{"formula": "rhombohedral Al₂O₃(11-20) surface", "sg": "R-3", "case": "7.2 Å thick", "xc": "DFT-PBE", "remark": "doubtful: it includes the strain energy of another functional's geometry", "surface energy [J/m²]": 1.70, "expt.": "Al2O3 (phase not stated): mean surface energy = 0.905 J/m² (face)"}
{"formula": "tetragonal Hf₂KLaO₆(100) surface", "sg": "I-42m", "case": "5.7 Å thick", "xc": "DFT-PBEsol", "surface energy [J/m²]": 1.05}
{"formula": "Na3Bi", "sg": "Fm-3m", "case": "(110) surface, 8.1 Å film", "xc": "DFT-PBEsol", "surface energy [J/m²]": 0.41}
{"formula": "rhombohedral ordered In₀.₅Ga₀.₂₅Al₀.₂₅N(11-20) surface", "sg": "R3m", "case": "5.0 Å thick", "xc": "PET-MAD-S 1.6 (machine-learned potential)", "surface energy [J/m²]": 1.61}
{"formula": "rhombohedral FeNi(11-20) surface", "sg": "R-3m", "case": "6.3 Å thick", "xc": "EAM (force field)", "surface energy [J/m²]": 1.86}
{"formula": "hexagonal FeGe(10-10) surface", "case": "11.3 Å thick", "xc": "DFT-PBEsol", "surface energy [J/m²]": 1.66}
{"formula": "KLuS2", "sg": "R-3m", "case": "(11-20) surface, 6.0 Å film", "xc": "DFT-PBE", "surface energy [J/m²]": 0.74}
{"formula": "AlFe2Si", "sg": "Fm-3m", "case": "(110) surface, 3.9 Å film", "xc": "DFT-PBEsol", "remark": "doubtful", "surface energy [J/m²]": 2.55}
{"formula": "bcc Mo(001) surface", "case": "6.3 Å thick", "xc": "RPBE", "remark": "doubtful: it includes the strain energy of another functional's geometry", "surface energy [J/m²]": 3.07, "expt.": "Mo (bcc, Im-3m): mean surface energy = 2.2 J/m²"}
{"formula": "orthorhombic Ge₂LaTi(001) surface", "sg": "Cmcm", "case": "6.2 Å thick", "xc": "DFT-PBEsol", "surface energy [J/m²]": 1.45}
{"formula": "Ga2AlP3", "sg": "P3m1", "case": "(11-20) surface, 7.7 Å film", "xc": "WC", "remark": "doubtful: it includes the strain energy of another functional's geometry", "surface energy [J/m²]": 0.94}
{"formula": "orthorhombic Hg₃Se₂Te(010) surface", "sg": "Imm2", "case": "20.4 Å thick", "xc": "SevenNet-l3i5 (machine-learned potential)", "surface energy [J/m²]": 0.14}